First-principles data

cadmium magnesium telluride Cd₃Mg₂Te₅ (R3m, No. 160), +1.6% biaxial strain parallel to (0001) | DFT-PBEsol | V/N: 34.5 Å^3/atom
tantalum niobium nickel silicide TaNbNi₂Si₂ (Pmn2₁, No. 31), pressure: 16 GPa | DFT (r2SCAN) | cell length a: 3.598 angstrom | unit-cell edge length b: 6.068 angstrom | lattice parameter c: 6.885 angstrom | density: 9.885 g/cm³ | nearest-neighbor distance averaged over all atoms: 2.349 angstrom | shortest Si–X distance (X in the first shell): 2.234 angstrom
Au₂CuAsO₄ (P1, No. 1) | MS2 (remark: doubtful: the gap is so narrow that the bands may be crossed or inverted) | computed band-gap energy: 0.10 eV
intermetallic YNi₂Zn (Pmma, No. 51) | PET-OMat-S (machine-learned potential) | V/N: 16.1 Å^3/atom